sapphire (Al2O3), Ru interstitial migration, path: the lowest for long-range travel within one plane, charge +1 by DFT-PBEsol (remark: a rival form or path lies close; the supercell may bias an open shell's anisotropy; not checked against measurements) => lowest principal component of the activation elastic dipole tensor, transition state minus the orientation average of the ground state (positive if the crystal expands) -1.8 eV, intermediate principal component of the activation elastic dipole, saddle point minus orientation-averaged ground state (positive if it expands the crystal) 5.5 eV, max. principal value of the migration dipole tensor, transition state minus orientational average of the ground state (> 0 for expansion) 11.9 eV